DFT results

an O vacancy with 2 La in place of 2 Hf beside it near the interface of orthorhombic HfO2(100) on amorphous SiO2, 0.7 Å into the orthorhombic HfO2 from interface 1 | DFT-r2SCAN (remark: one site in one model; includes a wider rearrangement of the stack; the same calculation in HSE06 missed its lab check) | Fermi energy, from the orthorhombic HfO2 VBM, at which charge states 0 and -2 are equally stable: 4.59 eV
missing oxygen atom near the interface of o-HfO2(100) on a-Al2O3, depth 2.1 Å in o-HfO2 (from interface 2), 3-fold Hf-coordinated site | DFT-r2SCAN (remark: one site in one model; the same calculation in HSE06 missed its lab check) | Fermi energy, from the orthorhombic HfO2 VBM, at which charge states +2 and +1 are equally stable: 2.81 eV | Fermi energy, from the orthorhombic HfO2 VBM, at which charge states +1 and 0 are equally stable: 3.21 eV | Fermi energy, from the orthorhombic HfO2 VBM, at which charge states 0 and -2 are equally stable: 4.43 eV